DFT results

* Zn0.375Cd0.625S0.0625Se0.9375/AlAs1−xSbx (x = 0.5) heterojunction on InP(110): HSE06 + spin-orbit coupling VBO (Zn0.375Cd0.625S0.0625Se0.9375 − AlAs0.5Sb0.5) -1.00 eV, computed band gap Eg of Zn0.375Cd0.625S0.0625Se0.9375 1.66 eV, computed band gap Eg of AlAs0.5Sb0.5 1.52 eV
* Rh (100) contact to monolayer SnO: r2SCAN+rVV10 (remark: the sheet didn't stay whole) unrelaxed work of separation W_sep 2.67 J/m2, sheet-to-surface distance 2.06 Å, WF of the contact 5.20 eV, vacuum level shift on adding the 2D layer -0.652 eV
* rhombohedral Ni3Se2 (10-11)/hexagonal BaNiO3 (11-20) interface: r2SCAN+rVV10 (remark: this method failed a lab check: work of separation) separation work 0.975 J/m2
* body-centered cubic Nb (100)/orthorhombic inverse perovskite Sr3SiO (010): r2SCAN+rVV10 with HSE06 band edges (remark: this method failed a lab check: a barrier's change between two metals on one substrate) φBn 0.575 eV, φBp 0.108 eV
* F-43m BeTe(110) on P21/c Ag2SiS3(001): r2SCAN+rVV10 separation work 0.254 J/m2, shortest film–substrate distance 2.88 Å, dipole-induced potential shift at the interface -0.464 eV
* cubic BaSe (100)/M-NdNbO4 (110) interface: r2SCAN+rVV10 separation work 0.799 J/m2, shortest film–substrate distance 2.72 Å, dipole-induced potential shift at the interface 0.672 eV
* AlxGa1−xN (x = 0.1875)/In0.0625Al0.1875Ga0.75N heterojunction on Al0.1875Ga0.8125N(0001): HSE06 + spin-orbit coupling CBO (In0.0625Al0.1875Ga0.75N − Al0.1875Ga0.8125N) -0.185 eV, computed band gap Eg of Al0.1875Ga0.8125N 3.60 eV, computed band gap Eg of In0.0625Al0.1875Ga0.75N 3.33 eV
* tetragonal BaMoO4 (101) grown on trigonal Ge2Sb2Te5 (0001): r2SCAN+rVV10 with HSE06 band edges VBO (BaMoO4 − Ge2Sb2Te5) -2.51 eV, CBO (BaMoO4 − Ge2Sb2Te5) 2.69 eV
* Cd in contact with AlP (001): r2SCAN meta-GGA interface energy E_int 0.884 J/m2
* orthorhombic Ca2Ge (100)/cubic BP (110) interface: r2SCAN+rVV10 separation work 1.04 J/m2, shortest film–substrate distance 2.80 Å, dipole-induced potential shift at the interface -2.53 eV
* Pm-3m PrHg(111) on C2/c CaGa4O7(100): r2SCAN+rVV10 (remark: this method failed a lab check: work of separation) separation work 2.84 J/m2
* tetragonal MgF2 (110) grown on γ-KNO3 (11-20): r2SCAN+rVV10 with HSE06 band edges VBO (MgF2 − KNO3) -1.92 eV, CBO (MgF2 − KNO3) 2.66 eV